DFT results

| crystal | space group | system | theory | remark | result | observed |
|---|---|---|---|---|---|---|
| rutile-type zirconia | - | - | HSE06 | without LO-TO splitting | highest zone-center phonon frequency 786 cm-1 | ZrO2 (monoclinic, P21/c): highest zone-centre phonon = 757 cm⁻¹ (highest Raman-active mode, Raman spectroscopy) |
| Pb2K6O5 | P-1, triclinic | - | r2SCAN | - | bulk modulus 26 GPa | - |
| Bi4Mg5Ba | P-3m1, trigonal | - | HSE06 with spin-orbit coupling | - | calculated band gap 0.00 eV | - |
| chalcopyrite CuGaS2 | I-42d | temperature: 300 | PET-OMat, anharmonic (SCPH), on a structure that the potential relaxed and DFT didn't | - | lowest static frequency in the superlattice at 300 K by SCPH in a learned potential 44 cm⁻¹; static frequency of the softest mode that doubles the cell at 300 K by SCPH in a learned potential 62 cm⁻¹; static frequency of the lowest optical mode at Γ, if it's polar, at 300 K by SCPH in a learned potential 72 cm⁻¹; anharmonicity σ, with zero-point motion, at 300 K by SCPH in a learned potential 0.27; vibrational free energy at 300 K by SCPH in a learned potential -10.0 meV per atom; temperature from which it is stable by SCPH in a learned potential 0.0 K | - |
| Mg2Ta2O7 | C2/m | - | r2SCAN | - | static dielectric constant 13.9 | - |
| Na3Lu(PO4)2 | C2/m | - | r2SCAN0 | - | volume 12.1 Å³/atom | - |
| Sc2CaTe4 | P2/m, monoclinic | - | HSE06 | - | lattice thermal conductivity along a at 300 K by the Boltzmann equation in HSE06 4.12 W/(m K); lattice thermal conductivity along b at 300 K by the Boltzmann equation in HSE06 4.83 W/(m K); lattice thermal conductivity along c at 300 K by the Boltzmann equation in HSE06 2.53 W/(m K); free path beyond which half of the heat is carried at 300 K by the Boltzmann equation in HSE06 24.2 nm; mean lattice thermal conductivity with one isotope of each element at 300 K by the Boltzmann equation in HSE06 3.77 W/(m K); share of the heat-carrying phonons' scattering that is by four-phonon collisions at 300 K by the Boltzmann equation in HSE06 7.1 % | - |
| Co5Fe2Si | Pbam, orthorhombic | - | r2SCAN | - | largest atomic moment 2.97 μB; magnetisation 1.75 T; size of the spin polarisation at Fermi level 36 %; lead of parallel spins over the best other order 114 meV per magnetic atom | - |
| Ga3LiP2Se2 | Fmm2, orthorhombic | - | r2SCAN | - | net magnetic moment 0.00 μB/atom | - |
| TaSr3LiO6 | R-3c, rhombohedral | - | r2SCAN | - | net magnetic moment 0.00 μB/atom | - |
| CaGeF6 | R-3, rhombohedral | - | Boltzmann equation in r2SCAN | - | share of the lattice thermal conductivity that is tunnelling between modes at 300 K by the Boltzmann equation in r2SCAN 23.90 %; ratio of the lattice thermal conductivity in r2SCAN at 300 K in the best direction to that in the worst 1.16; lattice thermal conductivity in r2SCAN at 300 K in the worst direction 1.44 W/(m K); mean width of the phonons, as a share of their frequency, in r2SCAN at 300 K 5.8 %; mean lattice thermal conductivity at 300 K by the Boltzmann equation in r2SCAN 1.52 W/(m K) | - |
| Co5B2P(102) | I4/mcm, tetragonal | - | r2SCAN | - | work function 4.82 eV | - |